We ran DFT (r2SCAN) on the (101) face of Co4Cu (space group I4/m) (8.9 Å thick) and found that its computed band gap is 0.00 eV.
When HfZrSSe3 (space group Cm) is calculated with rVV10, the computed band gap is 0.46 eV.
When the (010) face of Fe4ZnGa (space group C2/m) (4.0 Å thick) is calculated with PBEsol+DMFT, the computed band gap is 0.00 eV.
We ran HISS on the (100) surface of Ti2Co2In (space group P4/mbm) (10.5 Å film) and found that its computed band gap is 0.00 eV.
We ran HSEsol on the (010) face of Ga2Ti2O7 (space group P21/c) (14.7 Å thick) and found that its computed band gap is 4.83 eV.
When the (10-11) face of Nb2Mo3 (space group R-3m) (11.2 Å thick) is calculated with HSEsol, the computed band gap is 0.00 eV.
When the (100) surface of Ti2NiAl (space group I4/mmm) (4.1 Å film) is calculated with hybrid DFT (HSE06), the computed band gap is 0.00 eV.
We ran N12 on the (100) face of BaMgAg (space group I4/mmm) (11.8 Å thick) and found that its computed band gap is 0.00 eV.
We ran DFT (r2SCAN) on La4PSb3 (space group Cmmm) and found that its computed band gap is 0.00 eV.
We ran SG4 on Ga2S2Te (space group I41md) and found that its computed band gap is 2.01 eV.
We ran DFT (LDA) on the (010) face of Zn3SeTe2 (space group Cc) (6.3 Å thick) and found that its computed band gap is 1.67 eV.
We ran r2SCAN+SOC on Zn3Se2Te (space group I-4m2) and found that its computed band gap is 1.29 eV.